Calculated properties

Within PBE+U, RbCuFeF5 (Imma) is found to have a maximum local spin moment of 3.920 μB.

Within WC, Ni3CdCs4F12 (R-3m) (biaxially strained by +3.6% in the (0001) plane) is found to have a maximum local spin moment of 1.647 μB.

Within DFT-PBEsol, NiCoF4 (Cmmm) (biaxially strained by +3.6% in the (001) plane, cell otherwise fixed) is found to have a maximum local spin moment of 2.607 μB.

In4Pd2GdLu4 (Pbam) was studied in PBE+U, where its maximum local spin moment equals 7.050 μB.

Within DFT-r2SCAN, Nb2Fe2SrO9 (Aea2) is found to have a maximum local spin moment of 4.010 μB.

Within HSE03, 1T-MnLi2O2 (ε_[0001] = +1.5%, uniaxial) is found to have a maximum local spin moment of 4.538 μB.

Sn4ZrEu5O15 (R-3m) was studied in PBE+U, where its maximum local spin moment equals 6.740 μB.

NdFeNi4 (P-6m2) (at 12 GPa) was studied in DFT-PBEsol, where its maximum local spin moment equals 2.798 μB.

Within DFT-PBEsol, elemental iron (Fe) (Fm-3m) (remark: doubtful) is found to have a maximum local spin moment of 0.414 μB. In experiments on Fe (γ, Fm-3m), the ordered moment is 0.7 μB (for Fe, neutron diffraction).

ZnMnCl2Br2 (C2/m) (same cell size and shape as MnNiCl2Br2) was studied in r2SCAN0, where its maximum local spin moment equals 4.524 μB.

Within AM05, MnHfSr2O6 (P4/mmm) (Pmmm initial structure) is found to have a maximum local spin moment of 2.624 μB and a total energy with respect to the P4/mmm structure of 0.00 meV atom⁻¹.

Within DFT-PBE, Cr3Ni20B6 (Fm-3m) is found to have a maximum local spin moment of 2.670 μB.

NiHg3KF9 (P-6c2) was studied in DFT-r2SCAN, where its maximum local spin moment equals 1.760 μB.

Within DFT-PBEsol, VMg2O4 (Fd-3m) (magnetic moments reversed on every other (001) plane) is found to have a maximum local spin moment of 0.914 μB and a ΔE with respect to the FM-initialized state of 24.26 meV per V atom.

Within DFT-r2SCAN, Cr3BaO6 (C2/m) is found to have a maximum local spin moment of 2.830 μB.

CoPbAsO5 (C2/m) was studied in DFT-r2SCAN, where its maximum local spin moment equals 2.880 μB.